Calculated properties

DFT-r2SCAN run on alpha-ScO(OH) (Pnma), (100) surface plane finished: ionisation energy = 7.2 eV
DFT-r2SCAN run on CdC₄O₄ (I4/mcm) finished: ω_max(Γ) without LO-TO splitting = 1814 cm^-1
DFT-r2SCAN run on YNi₃ZnAl (P2/m) finished: width of the hyperbolic energy window = 0.00 eV, C* (CIE L*C*h) = 7, lightness in CIE L*a*b* colour space = 81, red–green coordinate a* = -2, b* value = 7, lowest principal plasma energy = 4.42 eV
r²SCAN with the coupling to phonons run on MoAlSi (P3₂12) finished: r2SCAN electronic specific heat coefficient γ, including any spin-orbit correction = 5.79 mJ/(mol K²)
DFT-r2SCAN run on La₂CdO₂ (I4/mmm) finished: bulk modulus B0 = 53 GPa
Boltzmann equation in r²SCAN run on CdInSbTe (R3m) finished: off-diagonal share of the lattice thermal conductivity at 300 K from r2SCAN Boltzmann transport = 0.86 %, κL anisotropy (max/min) at 300 K from the r²SCAN phonon BTE = 1.05, minimum over directions of the r2SCAN lattice thermal conductivity (LTC) at 300 K = 5.80 W/mK, mean relative spectral width of the phonon modes at 300 K from Boltzmann transport theory at the r²SCAN level = 1.59 %, mean κ_lat at T = 300 K obtained by solving the phonon Boltzmann equation with r2SCAN force constants = 5.98 W/mK
DFT-HSE06 run on Rb2Sn2O3 (R-3m) finished: computed lowest direct bandgap = 1.65 eV, bandgap calculated with spin–orbit coupling (SOC) = 1.55 eV
DFT-r2SCAN run on TiSn₂O₆ (P4₂/mnm) finished: theoretical density = 6.10 g/cm3, E_hull (compound itself excluded from the hull) = 33 meV/atom, cohesion energy = 5.46 eV/atom
r²SCAN+rVV10 run on Cd₂GeI₆ (R3̄m) finished: magnetization M = 0.0 μ_B/atom
r²SCAN, quasi-harmonic to first order run on Lu₂BeC₂ (I4/mmm) finished: direction-averaged linear expansion coefficient αL(300 K) computed with the r2SCAN functional = 6.69 10⁻⁶/K, r²SCAN mean coefficient of linear thermal expansion (CLTE) between 300 and 1000 K = 7.9 10⁻⁶/K, r2SCAN-calculated mean Grüneisen constant at 300 K = 1.03, constant-volume thermal pressure coefficient at 300 K from the r2SCAN functional = 2.33 MPa/K
DFT-HSE06 run on CaNbO₄ (P2₁/c) finished: static dielectric constant κ = 37
r²SCAN+rVV10 run on bcc Bi finished: magnetization M = 0.0 μ_B/atom